polar orthorhombic (Pca21) Hf0.5Zr0.5O2 with Ba on 6.25% of the cation sites and Ta on 12.5% of the cation sites, stress-free, one quasi-random Hf13Zr13Ta4Ba2O64 cell / r2SCAN+rVV10 / mean Z* of Ta: 6.22 e / mean Z* of Hf: 5.30 e / mean Z* of Zr: 5.35 e / mean Z* of Ba: 2.88 e / mean Z* of O: -2.64 e